Compound & Symmetry & Method & Remark & Formation enthalpy [eV/atom] \\
\hline
monoclinic KLu2TaO6 & C2/m, no. 12 & HSE06 hybrid DFT & - & -3.15 \\
LaY2In & Pmm2 & HSE06 hybrid DFT & doubtful: it includes the strain energy of another functional's geometry & -0.26 \\
tetragonal Ti4CoPd & P4/mmm, no. 123 & MACE-MPA-0 (machine-learned potential) & - & -0.37 \\
cubic ordered Sr3Sn0.5Si0.5O & Fm-3m, no. 225 & TPSS & doubtful: it includes the strain energy of another functional's geometry & -1.47 \\